First-principles data

HSE06 run on BaZn2(AsO4)2 (space group P2_1/c), Va_As finished: transition level above valence band (-1/-3) = 3.81 eV, transition level below conduction band (-1/-3) = 1.38 eV
r²SCAN+rVV10 run on ZrTeSeS (space group P21/m), (10-1) surface, ending in Te over S finished: outer atoms move out from slab middle (Te) = 0.41 Å
r²SCAN+rVV10 run on C14H10Br2Cu2N4 (space group C2/c), self-trapped electron (remark: the carrier may be free) finished: trapping energy = 0.08 eV, level below conduction band = 0.27 eV, distortion energy = 0.19 eV
r²SCAN with HSE06 band edges run on vysotskite (PdS), Li_i, in the growth that favours it most finished: formation energy with Fermi level at valence band top (charge +1) = -0.23 eV, formation energy with Fermi level at valence band top (charge 0) = 0.61 eV
r²SCAN+rVV10 run on Sr2Au (space group C2/m) finished: exfoliation energy = 48.8 meV/Å², exfoliation energy = 259 meV/atom, layer states at Fermi level = 0.64 per eV per atom, layer work function = 3.07 eV, layer net moment = 0.25 μB per formula unit
r2SCAN run on baddeleyite (ZrO2), Va_Zr-Ge_Zr complex (remark: the host may rearrange around Ge_Zr–v_Zr(0); the host may rearrange around Ge_Zr–v_Zr(-2)) finished: transition level above valence band (0/-2) = 1.11 eV
r²SCAN+U+rVV10 run on C4H6MnO6 (space group P212121), (001) surface, ending in H (out of H3O2) over H2O2 (out of H3O2) and MnO, from the bulk band edges finished: ionization energy = 5.47 eV
r2SCAN run on Mn3Sn2 (space group Pnma), dilute solid solution of selenium (remark: it replaces Sn; with a chemical potential of -0.08 eV for the replaced atom) finished: heat of solution from its element = -0.26 eV
r2SCAN run on (10-11) Y10IrAl3 surface (space group P6_3/mmc), 2 Y termination above 2 Y and 3 Y and, on the other side, Y termination above 2 Al finished: mean surface energy = 1.18 J/m², mean tensile surface stress averaged over directions = 1.1 N/m
PBE0 run on hexagonal La2O3, Va_La-Al_La complex (remark: the host may rearrange around Al_La–v_La(-1); Al_La–v_La can rearrange into a lower defect; the host may rearrange around v_La(-1)) finished: binding energy (positive if they attract) (Al_La(0) + v_La(-1) → Al_La–v_La(-1)) = 0.44 eV
r²SCAN+rVV10 run on mackinawite (FeS) (space group P4/nmm), (001) slab, S termination above 2 Fe finished: surface energy = 0.18 J/m2
r2SCAN run on (10-10) CePdTl surface (space group P-62m), half a plane of CePdTl termination above Tl finished: outer atoms move out from slab middle (Ce) = -0.28 Å, outer atoms move out from slab middle (Pd) = -0.57 Å, outer atoms move out from slab middle (Tl) = 0.00 Å
HSE06 run on Y4C3 (space group I-43d), (110) surface, ending in half a plane of C over C and Y, from the bulk band edges finished: ionization energy = 3.52 eV
r2SCAN run on SrSi6N8 (space group Imm2), self-localized electron (remark: the carrier may be free) finished: trapping energy = 0.39 eV, level below conduction band = 1.19 eV, distortion energy = 0.80 eV
r2SCAN run on GdCu2 (space group Imma) finished: calculated band gap = 0.00 eV
r²SCAN+rVV10 with HSE06 band edges run on Cd4ZnSe5 (space group R3m), interstitial H, in the growth that favours it most finished: formation energy with Fermi level in mid gap = 1.54 eV